Q: What does r²SCAN ΔSCF on r²SCAN+rVV10 geometries give for a P atom (in a molecule with no bond to the surface; bonded to 3 O and C) of intact adsorbed BuPO3H2 on α-cristobalite SiO2(101) slab terminated by 2.4 Me3SiO and 2.4 OH groups per nm² of surface (surface coverage 0.61 nm⁻²) (remark: its lab check passed, but had no case like this; one of several forms of this termination)?
A: The binding energy E_b of the phosphorus 2p3/2 level with respect to the vacuum level of the surface without adsorbates (calibrated to one measured line) is 138.24 eV.